rock salt-type AlN:Mg,W (12.5% Mg, 4.17% W, relative to all cations), stress-free, one quasi-random Al40Mg6W2N48 cell
functional: PBEsol
remark: the same calculation in r2SCAN+rVV10 missed its lab check
energy difference from the wurtzite phase, E − E_wurtzite: 97.8 meV per formula unit

HfZrO4 in #7, O vacancy next to Ta substituting for Hf (VO–TaHf), polar orthorhombic phase, Hf and Zr in alternate (001) planes, charge 0, spin 1/2, on the O site with 2 Hf and 2 Zr at a mean 2.19 Å, about C1 symmetry, nucleus: Hf with 7 O at 2.04 to 2.25 Å, 3.51 Å from the atom with the most spin
functional: PBEsol on HSE06 geometries
remark: hardly checked against measurements for such a metal; the isotropic part lacks core polarization
Hf-177 isotropic HFCC: 16.8 MHz
axial part (A∥ − A_iso)/2 of the ¹⁷⁷Hf hyperfine tensor: 0.63 MHz

a-Si:H supercell of composition H12Si108 (hydrogen atomic fraction 10%), reaction Si-H + H2S → Si-SH + H2 of one molecule with one Si-H bond, at one 1.49 Å bond picked as typical, with the attacked Si bonded to 2 H and 2 Si, and the leaving H to 1 Si, at the transition state
functional: r²SCAN+rVV10
remark: a learned potential made the glass
imaginary frequency ω_i of the unstable mode in an otherwise rigid glass: 1046 cm^-1
Si(attacked)–H(leaving) distance: 1.67 Å
distance from the molecule-derived S to the attacked Si site: 2.52 Å
S(molecule)–H(transferred) distance: 1.63 Å
distance between the leaving H and the transferred H: 1.01 Å

a-InGaZnO (In:Ga:Zn = 1:1:4), O atom (bonded to 4 Zn; 3.53 Å from the defect) at an O vacancy (charge +2; the missing O was bonded to 4 Zn; nearest metals Zn at 1.9 Å, Zn at 2.0 Å, Zn at 2.2 Å, Zn at 2.5 Å and Zn at 3.4 Å)
functional: LAK on r²SCAN geometries
remark: such values missed their lab check; a learned potential made the glass; includes a lasting rearrangement of the glass
¹⁷O C_Q: 2.47 MHz

a shorted capacitor of wurtzite Ga0.67Sc0.33N (0001) between Ir-ended IrAl(001) electrodes, 8 cation planes thick, ordered alloy with zigzag chains of the rarer cation, CsCl-type IrAl strained to fit the film, abrupt single-domain model
functional: LDA on r²SCAN+rVV10 geometries
remark: the same calculation in r2SCAN+rVV10 missed its lab check; includes any change in the interface's bonding
change in the interfacial barrier E_C − E_F on ferroelectric switching (P away from minus toward the electrode): 0.18 eV

a-HfO2 (6.7 F/nm²), Zn atom (bonded to 2 C, and to Hf of the surface) of intact adsorbed ZnEt2, coverage 0.84 per nm²
functional: r²SCAN ΔSCF on r²SCAN+rVV10 geometries
remark: not checked against measurements; one small patch, and a learned potential made the glass; the surface is metastable, as it has a lower form; a bond of the surface opens
chemical shift of the Zn 2p3/2 binding energy relative to Zn bonded to 2 C in gaseous ZnEt2: -0.72 eV
initial-state part of the Zn 2p3/2 shift (relative to Zn bonded to 2 C in gaseous ZnEt2): 0.52 eV
final-state (screening) part of the Zn 2p3/2 shift (relative to Zn bonded to 2 C in gaseous ZnEt2): -1.24 eV

amorphous InGaZnO4 of low density (4.75 g/cm³), In atom (with a share of the trapped electrons; neighbours O at 2.12, 2.17 and 2.22 Å; H at 2.22 Å; nearest metal In at 2.92 Å; 1.65 Å from the defect) at an O vacancy holding one H (charge -1; as H on metal; the missing O was bonded to 3 In; nearest metals In at 1.7 Å, In at 1.7 Å, In at 2.2 Å, Zn at 3.1 Å and Zn at 3.3 Å)
functional: HSE06 on r²SCAN geometries
remark: such values missed their lab check, which had only other elements; a learned potential made the glass; it may ionize in a larger cell; metals trap two of the electrons, and in HSE06 such forms are almost never as stable as charge +1; the sign means little, as η is near 1
¹¹⁵In NMR quadrupolar coupling parameter C_Q: -327 MHz
asymmetry parameter η of the electric field gradient tensor: 0.92

Si dangling bond (backed by two N and one O) with added O near the interface of Si4O5N2 on Si(001), 4.1 Å into the amorphous Si4O5N2 from interface 1
functional: TASK
remark: one site in one model; one charge is only metastable; a lower structure may be missing; the passivant also bonds to other atoms; its rebonding leaves an atom further out short of a bond; the same calculation in HSE06 missed its lab check
defect level (+1/0) above E_V of silicon: -0.09 eV

non-crystalline In-Zn oxide of metal composition In:Zn = 2:1, O atom (neighbours Zn at 1.92 Å (which has 4 O), In at 2.07 Å (6 O), In at 2.09 Å (5 O)), defect-free, quenched sample 4, 1 eV broadening, energy scale calibrated to ZnO's measured peak
functional: r²SCAN with half a core hole
remark: not checked against measurements; a learned potential made the glass
O K-edge absorption cross section at the 1st of 2 peaks: 0.81 Mb
cross section at the 2nd of 2 maxima in the O K-edge NEXAFS: 1.04 Mb

bare Al(111), ordered monolayer of the phosphonic acid C18H39O3P (R-PO(OH)2 → RPO3H* + ½ H2, R = octadecyl), 4.15 molecules per nm², 2 per cell
functional: rev-vdW-DF2
remark: this kind of calculation missed its lab check; such tilts were far too large
average chain tilt angle with respect to the surface normal: 46 °

TiSi2O6 glass, one NO molecule
functional: PBE0-D3(BJ) on r²SCAN+rVV10 geometries
remark: not checked against measurements; a learned potential made the glass; the search can miss sites where the gas takes an electron or reacts; in some cells the top is approximate, as no saddle converged
5-cell median of the bottleneck energy on the easiest permeation path through the glass, relative to the permeant in vacuum: 0.88 eV

SiH2I2 on Ni/Si-terminated NiSi(111) with 5.2 preadsorbed I atoms/nm², 1.16 nm² cell
functional: optB88-vdW//rev-vdW-DF2
remark: the same calculation in rev-vdW-DF2 missed its lab check on clean surfaces; it may split as it lands; an adsorbed state may be short-lived; it binds differently on the clean surface
change in adsorption energy relative to the clean surface (positive = weaker binding): 0.20 eV

rhombohedral LaAlO3 in #167, O vacancy next to Mg substituting for Al (VO–MgAl), charge +1, atom: O with 1 Al at 1.83 Å, 1 Mg at 1.90 Å and 4 La at 2.51 to 2.86 Å, 1.9 Å from the defect
functional: r²SCAN
ground-state q_Bader(O): -1.52 e
Δq_Bader(O) relative to the pristine bulk: 0.03 e

hydrogen-passivated Si(100)-2×1 surface with one hydrogen atom on each dimer atom, etch step (*Si)2(*SiH)SiF + HF(g) + H2O(g) → (*Si)2SiF2 + *SiH2 + H2O(g) (HF breaking the Si-Si dimer bond, with H2O as the proton's relay; doped with As; As in place of a subsurface Si, two bonds from the site), 1.18 nm² cell
functional: HSE06-D3(BJ)//r²SCAN+rVV10
remark: not checked against measurements; a state is metallic, and so sensitive to the k-mesh; its electronic state is in doubt
total binding energy of the two coadsorbed reactants relative to the free molecules and surface (negative if bound): -0.85 eV

V- and N-doped o-ZrO2 (Pca2₁), V on 6.25% of cation sites and N on 3.12% of anion sites, stress-free, one quasi-random Zr30V2O62N2 cell, single domain, axis 1 the long one and 3 along the polarization as counted from fluorite
functional: HSE06
remark: not checked against measurements; functionals disagree widely
piezo coefficient d33: -1.3 pm/V
substrate-clamped piezoelectric response d33,f along c: -3.82 pm/V

WNi4 in I4/m
functional: PBEsol + Boltzmann transport
remark: the same calculation in r2SCAN missed its lab check
phonon-limited electrical resistivity along a at 295 K: 31.8 μΩ·cm
phonon-limited electrical resistivity along c at 295 K: 19.1 μΩ·cm
directionally averaged electron-phonon resistivity at 295 K: 26.0 μΩ·cm

the gas-phase ligand exchange ScBr3 + GeH4 → ScHBr2 + GeH3Br
functional: collision-limit rate theory on ωB97M-V//ωB97X-D3(BJ)
remark: not checked against measurements; no saddle was found, and the real rate may be far lower
log10 per-collision reaction probability (upper bound, 100 °C, high-pressure limit): -18.2
log10 per-collision reaction probability (upper bound, 200 °C, high-pressure limit): -14.0
log10 per-collision reaction probability (upper bound, 300 °C, high-pressure limit): -11.2
log10 per-collision reaction probability (upper bound, 400 °C, high-pressure limit): -9.2

Zr/Ir(111) (single adatom, B step, triangular microfacet)
functional: PBEsol
E_step − E_terrace (adatom at the lower step edge): -0.974 eV

IrSi in #62, Hf substituting for Si (HfSi)
functional: optB86b-vdW on r²SCAN geometries
remark: not checked against measurements
Hf impurity formation energy, referenced to bulk Hf and bulk Si: 0.52 eV

the third transition state in the aqueous cleavage of the P-O bond of PH(O)(OCH2CH3)-OCH2CH3 by acid hydrolysis with H3O⁺, 3 further explicit waters, etchant at 1 mol/L, associative path; at this point: P-O breaks and H transfer
functional: ωB97M-V/SMD//B3LYP-D4
P-O Wiberg bond order (bond to the leaving group): 0.49

near-interface O vacancy with added NH, for a-Al2O3 on a-InGaZnO4, 0.7 Å into the amorphous InGaZnO4 from interface 2
functional: HISS
remark: one site in one model; a lower structure may be missing; the passivant doesn't stay bonded at the defect; includes a wider rearrangement of the stack; an unsure charge correction; not checked against measurements
energy released on binding a free NH radical with the Fermi level at the top of the amorphous InGaZnO4 valence band: 8.15 eV

Pd adatom on Zn(0001)
functional: PBEsol
remark: the same calculation in r2SCAN+rVV10 missed its lab check on barriers
hopping diffusion barrier E_hop along the lowest-barrier direction: 0.049 eV

the aqueous cleavage of the Si-N bond of SiF3-N(SiH3)2 (a cluster model of silicon nitride) by H2O2 (keeping its O-O bond), 3 further explicit waters, etchant at 1 mol/L, associative path
functional: ωB97M-V/C-PCM//B3LYP-D4
remark: this method missed its lab check
relative free energy ΔG of the adduct INT3 at 25 °C with the separated reactants as reference: 15.2 kJ/mol
relative Gibbs energy of TS4 (Si-O bond forming, 25 °C, separated reactants = 0): 36.5 kJ/mol
Gibbs free energy of the fourth intermediate (adduct) relative to the separated reactants at 25 °C: 26.4 kJ/mol
G(TS5) − G(separated reactants) at 25 °C for the step with 3 H transfers: 41.3 kJ/mol
Gibbs free energy of the fifth intermediate (adduct) relative to the separated reactants at 25 °C: 15.3 kJ/mol
Gibbs energy of the sixth transition state relative to the separated reactants (Si-N breaks and H transfer, 25 °C): 45.6 kJ/mol

GaN in P63mc, Se on N's site at the threading screw (c-type) dislocation, Burgers vector [0001], line along [0001], lowest core structure found, one defect per 10.4 Å of line
functional: r²SCAN
remark: this method missed its lab check in Si
defect–dislocation binding energy for q = +1, positive for attraction: 2.17 eV